| crystal | theory | remark | activation barrier from the adsorbed reactant [eV] |
|---|---|---|---|
| H-transfer step from adsorbed CH3CH2C(O)CHCCCH to the Ir(100) surface, CH3CH2C(O)CHCCCH* → CH2CH2C(O)CHCCCH* + H* | optB88-vdW//rev-vdW-DF2 | the same calculation in rev-vdW-DF2 missed its lab check | 0.52 |